DFT results

| Compound | Space group | Method | Remark | ΔH_f [eV atom⁻¹] | experiment |
|---|---|---|---|---|---|
| MgTlO6I | P312 | SevenNet-0 (machine-learned potential) | - | -1.0 | - |
| LaCN2F | Cmcm | r²SCAN+SOC | doubtful: it includes the strain energy of another functional's geometry | -1.9 | - |
| Hg3Se2Te | P31m, trigonal | r²SCAN | doubtful | -0.2 | - |
| La2Y3ScTe6 | C2/m, monoclinic | r²SCAN | - | -1.6 | - |
| Si4SOSe6 | Cm, monoclinic | BEEF-vdW | doubtful: it includes the strain energy of another functional's geometry | -0.7 | - |
| ScMnFeB2 | I-4m2, tetragonal | r²SCAN | doubtful: it includes the strain energy of another functional's geometry | -0.5 | - |
| Te2As2S | P-1, triclinic | rVV10 | - | 0.0 | - |
| NiCu2Zn3 | P-3m1 | GGA-PBEsol | - | -0.1 | - |
| Ag4AlGa3Se8 | P1, triclinic | PET-OMAD-S (machine-learned potential) | - | -0.4 | - |
| RhPt3 | R-3m, rhombohedral | r²SCAN | - | 0.0 | - |
| Y4AlS6 | C2, monoclinic | GGA-PBEsol | - | -1.8 | - |
| ordered Ge0.25Si0.75 | Pmmn, orthorhombic | SCAN | doubtful: it includes the strain energy of another functional's geometry | 0.0 | - |
| IrRhPt4Al8 | P2/m, monoclinic | r²SCAN | - | -1.1 | - |
| CuZnOS | P3m1 | LDA | - | -0.8 | - |
| D03 Mg3Pr | - | MACE-MPA-0 (machine-learned potential) | - | -0.1 | formation enthalpy = -46.7 kJ/mol |
| Ag5Cu4 | Fmmm | PET-MAD-S 1.6 (machine-learned potential) | - | 0.0 | - |
| Cs2K2Na4Te3Se | Pm, monoclinic | LDA | doubtful: it includes the strain energy of another functional's geometry | -1.1 | - |
| NaO2Cl | C2/c | MACE-MPA-0 (machine-learned potential) | - | -0.8 | formation enthalpy = -306 kJ/mol (298 K) |
| Ta5Ru3 | P4/mmm, tetragonal | MACE-MPA-0 (machine-learned potential) | - | -0.3 | - |
| RuAsSe | P21/c, monoclinic | LDA | doubtful: it includes the strain energy of another functional's geometry | -0.5 | - |
| SnGe2SSe2 | P3m1, trigonal | HSE06 | doubtful: it includes the strain energy of another functional's geometry | -0.2 | - |
| CoCu5Sn6 | R-3 | rVV10 | doubtful: it includes the strain energy of another functional's geometry | 0.0 | - |
| PdNi2P | Cmcm, orthorhombic | r²SCAN | - | -0.5 | - |
| Zr5Zn | P4/mmm, tetragonal | SG4 | doubtful: it includes the strain energy of another functional's geometry | -0.1 | - |
| ScRuIn | P-62m, hexagonal | MS1 | doubtful: it includes the strain energy of another functional's geometry | -0.4 | - |
| AgTeI | C2/m, monoclinic | HSE06 | doubtful: it includes the strain energy of another functional's geometry | -0.3 | - |
| Ga6AlInAs6Sb2 | Pm, monoclinic | AM05 | doubtful: it includes the strain energy of another functional's geometry | -0.3 | - |
| RuPtP | F-43m, cubic | PET-MAD-S 1.6 (machine-learned potential) | - | -0.5 | - |
| PdGeS2Se | C2/m, monoclinic | vdW-DF-cx | - | -0.4 | - |
| Ti6As2O | C2/m | GGA-PBEsol | - | -1.2 | - |
| MgBe2P2 | P-3m1, trigonal | LAK | doubtful: it includes the strain energy of another functional's geometry | -0.5 | - |
| Ba2IrNiZn6 | R-3m | GGA-PBEsol | - | -0.2 | - |